Calculated properties

When a Zn atom (bonded to 5 O; to 4 O without the defect; 2.90 Å from the defect) at interstitial H (charge +1; as a hydroxyl; nearest metals Zn at 2.3 Å, Ga at 2.4 Å, Zn at 2.8 Å, Zn at 2.9 Å and Zn at 3.1 Å) in amorphous InGaZnO4 of low density (5.53 g/cm³) is calculated with DFT (r2SCAN) (remark: not checked against measurements; a learned potential made the glass; without the cell's charged background, about 0.2 eV higher per unit of positive charge; with the core hole its sign may differ), the initial-state Zn 1s core-level shift (CLS) from the mean Zn binding energy in the defect-free film is 0.04 eV and the initial-state Zn 1s core-level binding energy shift relative to the same atom in the defect-free structure is 0.19 eV.